Computed values

Crystal; Symmetry; Theory; Result
Fr3 H6 Rh1; Fm3̄m; r²SCAN; "n(Rh 4d) per atom summed over filled states 8.3; band center ε_4d − E_VBM of occupied Rh states -0.86 eV; n(H 1s) per atom summed over filled states 1.3; band center ε_1s − E_VBM of occupied H states -1.87 eV"
Cr1 F6 K1 Tl2; Fm3̄m; r2SCAN+U; "minimum Cr–F interatomic distance 1.91 angstrom; minimum K–F interatomic distance 2.49 angstrom; minimum Tl–F interatomic distance 3.13 angstrom"